DFT results

* WMoS3Te in Pm, neutral Mo-on-W antisite (next to 5 S and 1 Te), 24-atom cell: HSE06+D3(BJ) computed largest energy gap near the Fermi level 1.089 eV, computed HOMO-LUMO gap 1.089 eV
* ordered Sc₀.₂₅Ga₀.₅Al₀.₂₅N in Ama2, orthorhombic: MACE-MPA-0 (machine-learned potential) K_0 158 GPa
* PbSSnTe(110) slab in P2₁/m, monoclinic, thickness t = 11.0 Å: PET-OMAD-S (machine-learned potential) specific surface energy 0.28 J/m^2
* HfS₃SnTe in P3m1, trigonal, phosphorus replacing sulfur (site 1 of 3), sublattice concentration 1/12: r²SCAN+rVV10 substitution energy 2.42 eV
* ordered In₀.₇₅Ga₀.₁₂₅Al₀.₁₂₅N in Cm, monoclinic, neutral nitrogen monovacancy (site 4 of 8), 32 atoms/cell: r²SCAN+D3(BJ)-ATM (remark: doubtful) net spin magnetic moment per cell 0.339 Bohr magnetons, largest local magnetic moment (spin contribution) 0.021 Bohr magnetons
* Ni₃Pt₄Sn(100) slab in I4/mmm, tetragonal, thickness t = 5.8 Å: AM05 D(E) averaged from about 0.2 eV below to about 0.2 eV above E_F 1.465 states/eV per atom, spin polarisation near the Fermi level -44.03 %, largest local magnetic moment (spin contribution) 0.597 Bohr magnetons
* N₄NaNbSc₂ in Fmm2, orthorhombic: DFT-HSE06 unit cell dimension a 6.376 angstrom, length of lattice vector b 9.030 angstrom, lattice constant c 6.387 angstrom, crystallographic density D_x 4.729 g/cm³, average nearest-neighbor distance 2.072 angstrom, avg. distance from Na to its 6 NNs 2.337 angstrom
* Al₃N₅Sc₃Si in Cm, monoclinic, distant dopant pair: DFT-r2SCAN (remark: doubtful: it includes the strain energy of another functional's geometry) pair association energy (negative favors association) -1.832 eV
* TaW2MoN4 in P-6m2, (11-20) surface, 4.3 Å film: DFT-PBEsol D(E) averaged from about 0.2 eV below to about 0.2 eV above E_F 0.518 states/eV per atom
* Al₂InS₈Sr₂V in P4̄2m, tetragonal: DFT-HSE06 atomic volume 24.9 Å^3/atom
* Ba₂CI₂N₂(010) slab in C2/m, monoclinic, thickness t = 7.1 Å: r²SCAN+SOC E_vac − E_CBM 1.44 eV
* NaY3SiS7 in P63, neutral Si interstitial, 24-atom cell: DFT-HSE06 maximum host-atom displacement 1.113 angstrom
* Al₃CuNi₂(110) slab in P4/mmm, tetragonal, thickness t = 6.1 Å: DFT (LDA) work function φ 4.82 eV
* CuGd(110) slab in Pm3̄m, cubic, thickness t = 12.2 Å: DFT-PBEsol (remark: doubtful) net magnetic moment μ 3.58 μB/atom
* HgS₄SnTl₂ in C2, monoclinic: DFT-PBEsol (remark: doubtful) m_e* 0.39 m₀
* Ge₂Si₆TaTi₃ in C222, orthorhombic, neutral tantalum antisite on the titanium site (next to 4 Ge and 6 Si), 48 atoms/cell: HISS D(E) averaged from about 0.4 eV below to about 0.4 eV above E_F 0.201 states/eV per atom